[DFT-r2SCAN] zinc-blende BN, Co_B, charge q = 0, 2S = 2 (remark: rough, as its electronic state depends on the k-points): distance from Co to N (the 4 nearest N) = 1.78 Å
[DFT-HSE06] wurtzite AlN, Co_Al, defect charge +1, spin magnetic moment 5 μB: distance from Co to N (the 3 nearest N) = 1.89 Å, stretching force constant between Co and N (the 3 nearest N) = 7.9 eV/Å², distance from Co to N (the 4th nearest N) = 1.90 Å, stretching force constant between Co and N (the 4th nearest N) = 6.9 eV/Å²